formula, symmetry, case, functional, remark, result
"In-doped Si₃Ge (P-4m2, 1.04% of Si sites substituted, 3.8×10²⁰ cm⁻³)", -, "ordered alloy, periodic array of neutral dopants, site beside 2 Si and 2 Ge, at the undoped r2SCAN lattice, a competing form, moved to the site beside 4 Si, site symmetry -42m", r²SCAN, not checked against measurements, energy relative to the preferred form with site symmetry mm2 0.18 eV; mean nearest-neighbor distance of In 2.516 Å; displacement of In from the lattice site 0.00 Å
clean (100) surface of TiN, -, "O atom (in C5H2F5O2; bonded to H and C, and to Ti of the surface; donating an H bond to O) of reacted hexafluoroacetylacetone (enol) (split into C5H2F5O2 (on Ti) and F (on Ti)), adsorbed at a surface density of 0.86 × 10¹⁴ per cm²", RPBE ΔSCF on r2SCAN+rVV10 geometries, not checked against measurements; other products may be lower, "core-level O 1s binding-energy shift (relative to O bonded to H and C in gaseous Hhfac, after adding the adsorbate-free surface's work function) -3.64 eV"
pair of neutral Nb and Re atoms in vacuum, -, "head-on impact, CM-frame energies, lowest electronic state obtained", scalar-relativistic MP2, "not checked against measurements; lacks spin-orbit coupling, which matters here; less sure, as one determinant describes the pair poorly", distance of closest approach (at 100 eV) 1.144 Å
"bare Ge(100), with buckled dimers (p(2×2))", -, "reaction B2H6 → B2H5* + H*, 1.28 nm² cell, gas at 10 Pa", transition-state theory on HSE06-D3(BJ)//r2SCAN+rVV10, "r2SCAN+rVV10 missed its lab check on sticking probabilities; a lower path may exist; other bonds change too; the product can fall back, so it assumes a further step that takes 1 s", "log10 of the net rate per site in s⁻¹, ignoring competing reactions (150 °C) -0.2; log10 of the net rate per site in s⁻¹, ignoring competing reactions (250 °C) 0.1; log10 of the net rate per site in s⁻¹, ignoring competing reactions (350 °C) -0.9; log10 of the net rate per site in s⁻¹, ignoring competing reactions (450 °C) -2.2"
fluorinated (110)-oriented rutile SnO₂ with a surface fluorine concentration of 9.3 atoms nm⁻², -, "reaction Sn* + 4 F* + 2 SiCl4(g) → Sn vacancy + SnF2Cl2(g) + 2 SiFCl3(g) at a top Sn atom (originally bonded to 5 O and 1 F), cell area 1.29 nm²", r2SCAN+rVV10, this method missed its lab check on which materials etch; sensitive to the slab's thickness, overall reaction energy per atom removed 4.08 eV
CH₃CH* → CH₃* + CH* on Si-terminated PtSi(011) (b < a < c), -, -, harmonic transition-state theory on r2SCAN+rVV10//rev-vdW-DF2, the same calculation in rev-vdW-DF2 missed its lab check on barriers; the surface itself rearranges, "log10 of the backward rate constant in s⁻¹ (300 °C, per site at unit coverages) -9.2"
NH₃ adsorbed on the Si-terminated (101̄1) surface of hexagonal MoSi₂, -, -, r2SCAN+rVV10//rev-vdW-DF2, the same calculation in rev-vdW-DF2 missed its lab check, adsorption energy (negative if bound) -1.10 eV
amorphous InGaZnO₄ with a low mass density of 5.53 g cm⁻³, -, "In atom (bonded to 5 O; 3.26 Å from the defect) at interstitial H (charge -1; as a hydroxyl; nearest metals Zn at 2.4 Å, Zn at 2.5 Å, Zn at 2.6 Å, In at 3.3 Å and Ga at 3.4 Å)", HSE06 on r2SCAN geometries, "such values missed their lab check, which had only other elements; a learned potential made the glass; it may ionize in a larger cell; metals trap two of the electrons, and in HSE06 such forms are almost never as stable as charge +1; includes a lasting rearrangement of the glass", quadrupole coupling C_Q of ¹¹⁵In -282 MHz
amorphous Si3N4 with 4.3 NH2 and 4.3 NH per nm², -, "reaction [C2H3O2]* + Ru(tmm)(CO)3 → [C2H3O2]Ru(tmm)(CO)2* + CO (Ru(tmm)(CO)3 = tricarbonyl(trimethylenemethane)ruthenium) at a full inhibitor layer of acetic acid (bound by AcOH + NH2* → C2H3O2* + NH3; 4.3 per nm²), 1.16 nm² cell, gas at 10 Pa", transition-state theory on rev-vdW-DF2//r2SCAN+rVV10, not checked against measurements; an unconfirmed saddle; its edge-sharing tetrahedra may be unusually reactive; one patch of a glass that a learned potential made; the slab has a lower form; with estimated vibrations, "log10 of the net rate per site in s⁻¹, ignoring competing reactions (150 °C) -17.2; log10 of the net rate per site in s⁻¹, ignoring competing reactions (250 °C) -13.9; log10 of the net rate per site in s⁻¹, ignoring competing reactions (350 °C) -11.7"
normal Zn-O bond near the interface of a-HfO₂ on a-InGa₃Zn₂O₈, -, "0.2 Å into the amorphous InGa3Zn2O8 from interface 2, total charge 0, reaction: Zn-O + H2 → Zn-H + H-O", r²SCAN, one path at one site in one model; not checked against measurements, energy of the initial state relative to the neutral site alone and H2 in the gas 1.40 eV; energy of the transition state relative to the neutral site alone and H2 in the gas 1.52 eV; energy of the final state relative to the neutral site alone and H2 in the gas 0.79 eV
amorphous In-Ga-Zn oxide (In:Ga:Zn = 2:1:3), -, "O atom (bonded to 3 In and 1 Zn; 2.83 Å from the defect) at an O vacancy (charge +2; the missing O was bonded to 2 In and 2 Zn; nearest metals Zn at 2.5 Å, Zn at 2.5 Å, In at 2.5 Å, In at 3.0 Å and Zn at 3.1 Å)", r²SCAN, "not checked against measurements; a learned potential made the glass; without the cell's charged background, about 0.2 eV higher per unit of positive charge; with the core hole its sign may differ", initial-state O 1s binding-energy shift (relative to its element's mean in the defect-free film) 0.48 eV; initial-state O 1s binding-energy shift (relative to the same atom without the defect) 0.32 eV
"Si(100)-(2×1), with one H on each dimer atom", -, "etch step (*Si)2(*SiH)Si(OCH3) + HF(g) → (*Si)2SiF(OCH3) + *SiH2 (HF breaking the Si-Si dimer bond), 1.18 nm² cell", transition-state theory on rev-vdW-DF2//r2SCAN+rVV10, r2SCAN+rVV10 missed its lab check on barriers, "log10 of the rate of crossing the barrier in s⁻¹ (from the gas at 1 Torr, per free site, 25 °C) -13.2; log10 of the rate of crossing the barrier in s⁻¹ (from the gas at 1 Torr, per free site, 250 °C) -6.2; log10 of the rate of crossing the barrier in s⁻¹ (from the gas at 1 Torr, per free site, 600 °C) -2.4; log10 of the rate constant of crossing the barrier in s⁻¹ (from the adsorbed state, 25 °C) -10.6; log10 of the rate constant of crossing the barrier in s⁻¹ (from the adsorbed state, 250 °C) -0.6; log10 of the rate constant of crossing the barrier in s⁻¹ (from the adsorbed state, 600 °C) 4.7"
zinc-blende GeSi, -, "point defect Re_Ge, modeled as ordered, q = -1 defects at 1E20/cm³, no phonon scattering by electrons or holes", PBEsol (partly with r2SCAN force constants) + T-matrix and Boltzmann transport, "the same calculation in r2SCAN missed its lab check on dopants that give free carriers; the real, disordered material conducts heat much less well", reduction of the lattice thermal conductivity at 300 K 60 %; added thermal resistivity at 300 K 14 m K/kW
reaction H₂O* + Cl* → HCl* + OH* on Al-terminated θ-CuAl₂(001), -, -, harmonic transition-state theory on optB88-vdW//rev-vdW-DF2, the same calculation in rev-vdW-DF2 missed its lab check on barriers; a lower minimum lies just before the saddle, "log10 of the forward rate constant in s⁻¹ (200 °C, per site at unit coverages) 6.7; log10 of the forward rate constant in s⁻¹ (300 °C, per site at unit coverages) 7.5; log10 of the forward rate constant in s⁻¹ (400 °C, per site at unit coverages) 8.1"
bixbyite indium sesquioxide, Ia3̄, "Mg_In-F_O, charge +1, spin 1/2, on the In site with 6 O at a mean 2.18 Å, about C1 symmetry, nucleus: O with 4 In at 2.14 to 2.30 Å, 2.7 Å from the atom with the most spin", r2SCAN on HSE06 geometries, in a test radical the isotropic part was over 25% off the all-electron value, isotropic ¹⁷O hyperfine coupling a -17.8 MHz; axial ¹⁷O hyperfine coupling b (A∥ = a + 2b) -20.0 MHz
CdTe (cadmium(II) telluride), F4̄3m, "perfect dislocation with an angle of 60° between Burgers vector and line direction, b = 1/2⟨110⟩, line direction ⟨110⟩, slip plane (111), lowest-energy core found, periodic dislocation dipole, core separation 22 Å", r²SCAN, not checked against measurements, smallest bond angle (at the Te core) 83 degrees; largest bond angle (at the Te core) 136 degrees; lowest change in an atom's Voronoi volume from the bulk (at the Te core) -5.6 %; highest change in an atom's Voronoi volume from the bulk (at the Te core) 16.9 %
gas-phase electron-impact dissociative ionization MoClBr₄ + e⁻ → Cl⁺ + MoBr₄ + 2e⁻, -, -, ωB97M-V//ωB97X-D3(BJ), not checked against measurements, thermochemical threshold energy at 0 K 14.65 eV
RuAl (ruthenium monoaluminide), Pm3̄m, "ledge along [011] on the (100) surface terminated by the Al layer, unreconstructed, one layer high, from the vicinal (2 -1 1) surface with terraces 4.2 Å wide, second lowest-energy edge termination in PBEsol at midway chemical potentials, whose least coordinated atom is Al with 4 neighbours, with 1 more Al atom per period than the crystal and its terraces would have, for the Ru atom with 13 neighbours within 3.09 Å", GGA-PBEsol, -, outward displacement from the bulk site (normal to the vicinal surface) 0.02 Å; mean change in its bond lengths from the bulk -0.4 %; centre of its occupied d states (relative to the Fermi level) -2.27 eV
CF₂ on the (110) surface of molybdenum, -, -, RPBE//rev-vdW-DF2, "the same calculation in rev-vdW-DF2 missed its lab check; some starts fell apart, so it may be short-lived", "formation energy (against HF(g), CH4(g) and H2(g)) 2.95 eV"
"slab model of the orthorhombic Pbcn HfO₂ (011) surface (free-standing, 8 cation layers)", -, "indices based on a 4.9 × 5.7 × 5.2 Å unit cell, bare surfaces", one-shot HSE06 on r2SCAN+rVV10 orbitals and geometries, not checked against measurements, surface energy (mean of both faces) 1.7 J/m²; energy relative to the bulk monoclinic (P21/c) phase 571.1 meV per cation; energy of the crystal that it was cut from relative to the bulk monoclinic (P21/c) phase 65.4 meV per cation
indium monoantimonide-I, -, point defect Ta_In, r2SCAN+rVV10, the spin is unsure, "unpaired electrons (charge +2) 0.0; unpaired electrons (charge +1) 1; unpaired electrons (charge 0) 2; local moment on the Ta atom (charge +1, in its PAW sphere) 0.69 μB; local moment on the Ta atom (charge 0, in its PAW sphere) 1.19 μB"
dissociative electron attachment to gas-phase IrOBr₂ yielding O⁻ and IrBr₂, -, -, ωB97M-V//ωB97X-D3(BJ), "not checked against measurements; unsure, as CCSD(T) disagrees", thermochemical threshold energy at 0 K 2.57 eV
dissociation of adsorbed CH₂CHCHC into adsorbed CHCHCHC and H on the Al/Sc-terminated Al₃Sc(111) surface, -, -, harmonic transition-state theory on r2SCAN+rVV10//rev-vdW-DF2, the same calculation in rev-vdW-DF2 missed its lab check on barriers, "log10 of the forward rate constant in s⁻¹ (200 °C) 5.0; log10 of the forward rate constant in s⁻¹ (300 °C) 6.4; log10 of the forward rate constant in s⁻¹ (400 °C) 7.4; log10 of the backward rate constant in s⁻¹ (300 °C, per site at unit coverages) 2.1"
one Re atom on free-standing graphene with a trivacancy, -, -, r2SCAN+rVV10, this method missed its lab check, energy relative to bulk Re (at its deepest site) -1.49 eV; energy relative to bulk Re (at the transition state for passing through) -1.23 eV; energy relative to an adatom on the pristine sheet (at its deepest site) -9.29 eV; energy relative to an adatom on the pristine sheet (at the transition state for passing through) -9.03 eV
zinc-blende aluminium arsenide, F4̄3m, "point defect Cu_Al, net charge -2 per defect, number density 1 x 10^20/cm^3, scattering by free charge carriers excluded", r2SCAN + T-matrix and Boltzmann transport, this method missed its lab check on dopants that give free carriers, lattice thermal conductivity at 300 K (with only the defect's mass change) 68.1 W/(m K)
gas-phase dissociation WCl5(NHMe)⁺ → WCl4(NHMe) + Cl⁺, -, -, ωB97M-V//ωB97X-D3(BJ), not checked against measurements; the ion is at best metastable, dissociation energy at 0 K 5.83 eV
O vacancy near the amorphous Al₂O₃/amorphous InGaZn₄O₇ interface, -, "1.9 Å into the amorphous Al2O3 from interface 1, total charge +2, reaction: H in the O vacancy + H on a nearby anion → the vacancy + H2", HSE, one path at one site in one model; the reactants have a lower arrangement; not checked against measurements, forward barrier 0.61 eV; reaction energy (final less initial state) 0.09 eV
gaseous SiFBr2, -, name: dibromofluorosilyl radical, r2SCAN-D4//ωB97X-D3(BJ), -, adiabatic ionization energy 8.03 eV
BF on the (0001) surface of ruthenium, -, -, rev-vdW-DF2, this method missed its lab check, "formation energy (against BH3(g), HF(g) and H2(g)) -2.91 eV"
YRh₅, P6/mmm, structure optimized with r2SCAN, r²SCAN, -, "product ρλ of resistivity and mean free path (constant mean free path, along a) 8.62 ×10⁻¹⁶ Ω m²; product ρλ of resistivity and mean free path (constant mean free path, along c) 5.45 ×10⁻¹⁶ Ω m²; product ρλ of resistivity and mean free path (constant mean free path, from the conductivity's mean over directions) 7.22 ×10⁻¹⁶ Ω m²"
Hf₂Si (dihafnium silicide), I4/mcm, point defect Cl_Si, LAK + defect scattering theory, not checked against measurements, residual resistivity in the dilute limit (averaged over directions) 18.5 μΩ cm per at.%
RhAl (rhodium aluminide), Pm3̄m, "antisite mixing between the sublattices, chemical long-range order 0.91 on a scale from 0 for random to 1 for ordered", GGA-PBEsol, -, density of states at the Fermi level 0.35 states/(eV atom); energy above the perfect crystal 0.117 eV/atom